amorphous Ti33.33O66.67, Au interstitial (Au_i), mean over sites
functional: DFT-HSE06
remark: this method failed its lab check; a learned potential made the glass
charge-state transition level (3+/2+) referenced to the VBM: 2.07 eV
charge-state transition level (3+/2+) under the CBM: 2.17 eV
charge-state transition level (2+/+) referenced to the VBM: 1.75 eV
charge-state transition level (2+/+) under the CBM: 2.49 eV
charge-state transition level (3+/+) referenced to the VBM: 1.91 eV
charge-state transition level (3+/+) under the CBM: 2.33 eV